{"formula": "intermetallic Mg2YNi2", "sg": "I4/mmm", "xc": "HISS", "lowest ω_opt(Γ) (< 0 if imaginary) [cm^-1]": 93.12}